crystal & symmetry & system & method & remark & result \\
\hline
fourth transition state in the aqueous cleavage of the Si-N bond of Si(NH2)F2-NHSiH3 (a cluster model of silicon nitride) by F⁻ with NH4⁺ & - & 3 further explicit waters, etchant at 1 mol/L, its parts already together, associative path; at this point: H transfer & B3LYP-D4/C-PCM & - & silicon–nitrogen separation along the bond to the leaving group 1.871 Å; absolute value of the imaginary frequency 1112 cm⁻¹ \\
gas-phase CH$_{3}$CH$_{2}$I activation by Pt(CH$_{2}$CHCH$_{2}$)$_{2}$ through oxidative addition to yield Pt(CH$_{2}$CHCH$_{2}$)$_{2}$(C$_{2}$H$_{5}$)I & - & - & ωB97M-V//ωB97X-D3(BJ) & this method missed its lab check on activation energies; backside and radical paths weren't searched & ΔH‡ (298 K, singlet path, vs. separated reactants) 129.7 kJ/mol \\
clean (100) surface of ZrN & - & etch step CHF3(g) → CHF2 (on 2 Zr) + F (on 1 Zr) (CHF3 breaking its C-F bond), 1.36 nm² surface cell & RPBE//r²SCAN+rVV10 & not checked against measurements; its electronic state is in doubt & pre-reaction adsorption energy, negative for a bound state 0.17 eV; product energy with respect to the separated reactants -2.37 eV \\
hexagonal WC & P$\bar{6}$m2, No. 187 & WC prototype, fully relaxed shear in the (11$\bar{2}$2)[$\bar{1}$$\bar{1}$23] slip system & r2SCAN & - & energy increase ΔE relative to the unsheared crystal at 1.4% shear strain 2.1 meV atom⁻¹; energy increase ΔE relative to the unsheared crystal at 3.5% shear strain 13.6 meV atom⁻¹; energy increase ΔE relative to the unsheared crystal at 7% shear strain 55.5 meV atom⁻¹; energy increase ΔE relative to the unsheared crystal at 10.5% shear strain 125.8 meV atom⁻¹; energy increase ΔE relative to the unsheared crystal at 14% shear strain 224.0 meV atom⁻¹; energy increase ΔE relative to the unsheared crystal at 17.5% shear strain 349.3 meV atom⁻¹ \\
interstitial H near the interface of SiO2 on the polar faces of GaN & - & 1.8 Å into the amorphous SiO2 from interface 1, the Ga face, (0001), of GaN against SiO2, bonded to 1 O at charge +1, bonded to 1 Si at charge -1 & HSE06 & one site in one model; one charge is only metastable; includes a wider rearrangement of the stack; the H stays a proton, with its electrons on the stack's own atoms; its depth differs with its charge; this method missed its lab check; includes rebonding & vertical trap level above E$_{V}$ of GaN, charge state 0 → +1 1.01 eV; E$_{rel}$ (q: 0 → +1, after the vertical transition) 2.39 eV; 1D configuration coordinate offset ΔQ, charge states +1/0 15.7 amu^½ Å \\
clean rutile GeO$_{2}$(110) & - & ordered monolayer of the alcohol C12H26O (R-OH → RO* + H*, R = dodecyl, H* on a surface anion), packing density 2.8 molecules/nm², 1 per supercell & rev-vdW-DF2 & not checked against measurements; sensitive to the slab's thickness & per-molecule reaction energy ΔE$_{r}$ (from the uncoated surface and gaseous reactant, ΔE$_{r}$ < 0 favorable) -2.42 eV; SAM formation energy per area vs the unfunctionalized surface and gas-phase precursor (favorable when negative) -6.8 eV/nm² \\
HfZrO$_{4}$ & Pc, No. 7 & Y substituting for Hf neighboring Al substituting for Hf, polar orthorhombic phase, Hf and Zr in alternate (001) planes, charge -1, spin 1/2, about C1 symmetry, nucleus: O with 1 Zr at 2.06 Å, 1 Hf at 2.10 Å and 1 Y at 2.14 Å, 2.92 Å from the atom with the most spin & r²SCAN on HSE06 geometries & this charge is never the stable one & C$_{Q}$(¹⁷O) 1.50 MHz; atomic spin population (Voronoi partitioning) 0.025 electrons \\
(0001) surface of β-Si$_{3}$N$_{4}$ terminated by Cl (6.0 nm⁻²) and NH (6.0 nm⁻²) & - & etch step (*N)2(*NH)SiCl + HCl(g) → (*N)(*NH)SiCl2 + *NH (HCl breaking the Si-N back bond (to *N)), 1.50 nm² surface cell & r²SCAN+rVV10 & the saddle covers only a later part of the step; the saddle may be that of another motion & Si-Cl distance at the transition state (a bond that the reaction forms) 2.13 Å; N-H distance at the transition state (a bond that the reaction forms) 1.00 Å; scissile Cl–H bond length in the transition structure 3.88 Å; scissile Si–N bond length in the transition structure 3.23 Å; lower limit on the imaginary-mode frequency ν$_{i}$ at the saddle point 277 cm⁻¹ \\
the reaction Ti(CH3CH(CH3)O)4* + H* → Ti(CH3CH(CH3)O)3* + CH3CH(CH3)OH* on Si/Ti-terminated C54-TiSi2(131) (axes a < b < c) & - & - & RPBE//rev-vdW-DF2 & the saddle is only one stage's, and another may be higher; DFT didn't follow the whole path & activation barrier from reactants adsorbed at infinite separation 1.45 eV \\
GeSe glass & - & one He atom, guest stationary in the most stable position of one cell, its centre 3.37 Å from the nearest atom of the empty glass, nearest guest–host pair He–Se at 3.42 Å & r²SCAN+rVV10 & a learned potential made the glass & atoms-in-molecules (AIM) charge on helium -0.02 e; largest single-atom displacement of the glass network 0.05 Å; strain energy E$_{strain}$ of the host glass 0.00 eV \\
the reaction SiFCH3* → CH3* + SiF* on Co/Si-terminated CoSi2(110) & - & - & harmonic transition-state theory on RPBE//rev-vdW-DF2 & - & log10 k$_{f}$(200 °C) in s⁻¹ 2.1; log10 k$_{f}$(300 °C) in s⁻¹ 3.9; log10 k$_{f}$(400 °C) in s⁻¹ 5.1; log10 of the site-normalized backward rate constant in s⁻¹ at unit coverages, 300 °C 3.2 \\
monoclinic ZrO$_{2}$ & P2$_{1}$/c, No. 14 & N substituting for O neighboring Mg substituting for Zr, lowest-energy configuration for each charge state & HSE06 & not checked against measurements & Ω$_{rel}$ for q = +1 with E$_{F}$ at the valence-band maximum 2.7 Å3; Ω$_{rel}$ for q = +1 with E$_{F}$ at the conduction-band minimum 2.1 Å3; rate of change of the formation energy with equibiaxial tensile strain in (001), charge +1, Fermi level at the top of the valence band -108 meV/%; strain coefficient of the formation energy for uniaxial stress along [100], tension positive, charge state q = +1, E$_{F}$ = VBM -76 meV/% \\
wurtzite ZnO & P63mc & Li on Zn's site next to S on O's site, charge 0, spin 1/2, about Cs symmetry, nucleus: O with 1 Li at 1.87 Å and 3 Zn at 1.94 to 1.95 Å, 3.19 Å from the atom with the most spin, mean of 2 alike & HSE06 & this charge is never the stable one & isotropic hyperfine parameter a for ¹⁷O -9.68 MHz; A$_{dip}$(¹⁷O) (A∥ = A$_{iso}$ + 2A_dip) -8.44 MHz; C$_{Q}$(¹⁷O) 2.70 MHz; EFG asymmetry (V$_{xx}$ − V$_{yy}$)/V$_{zz}$ 0.28; atomic spin population (Voronoi partitioning) 0.049 electrons; integrated s spin density inside the atomic PAW sphere 0.002 electrons \\
Br-exchanged Ge(111):H (one H per top Ge atom) with 2.4 H per nm² converted to Br & - & 1.25 nm² surface cell & rev-vdW-DF2//r²SCAN+rVV10 & r2SCAN+rVV10 missed its lab check on level shifts & surface-modification-induced change in vacuum level relative to the electrostatic potential at the slab center 0.71 eV \\
amorphous indium-zinc oxide (1:2 In:Zn) & - & Zn atom (neighbours O at 1.94, 1.97, 2.08 and 2.22 Å; H at 1.75 Å; nearest metal Zn at 2.81 Å; 1.75 Å from the defect) at interstitial H (charge -1; as H on metal; nearest metals Zn at 1.8 Å, In at 2.0 Å, In at 2.1 Å, Zn at 2.9 Å and Zn at 2.9 Å) & r2SCAN & such values missed their lab check; a learned potential made the glass; usually not the lowest form at this charge; includes a lasting rearrangement of the glass; the sign means little, as η is near 1 & ⁶⁷Zn quadrupole coupling constant (C_Q) -13.8 MHz; electric-field-gradient (EFG) asymmetry η 0.92 \\
exit-channel complex of the gas-phase GeCl$_{3}$CH$_{3}$ + Al(CH$_{3}$)$_{3}$ → GeCl$_{2}$(CH$_{3}$)$_{2}$ + Al(CH$_{3}$)$_{2}$Cl ligand exchange & - & S = 0 & PW6B95-D3(BJ)//ωB97X-D3(BJ) & not checked against measurements & enthalpy relative to the separated reactants at 298 K -156.0 kJ/mol \\